Simulation summary

Compound	System	Theory	Remark	Y–Si stretching force constant for the nearest Si among the neighbors of Y and of its initial site [eV/Å²]	Y–Si stretching force constant for the 2nd nearest Si atom among the neighbors of Y and of its initial site [eV/Å²]	Longitudinal force constant between Y and each of the 2 nearest C atoms neighboring it or its starting site [eV/Å²]	Stretching constant k(Y–Si) for the 3rd–4th nearest Si among atoms neighboring Y or its starting site [eV/Å²]
4H-SiC	Y incorporated on the C sublattice, 4H structure, yttrium shifted off the quasicubic carbon site to an interstitial-like position next to the vacancy, charge state +3	DFT-PBEsol	from a small supercell, whose images affect the defect strongly; sensitive to a small gap between the defect's levels	14.1	16.2	5.6	5.3